| compound | space group | case | method | cell parameter a [Å] | unit cell dimension c [Å] | average distance from the impurity site to the 3 nearest atoms [Å] | lattice volume change on a per-atom basis [%] |
|---|---|---|---|---|---|---|---|
| ZrPCl | P3m1 | S substitutional on Cl, 1-in-9 doping, with +0.8% equibiaxial strain parallel to (0001) | PBE+D3(BJ) | 3.691 | 5.817 | 2.583 | -1.397 |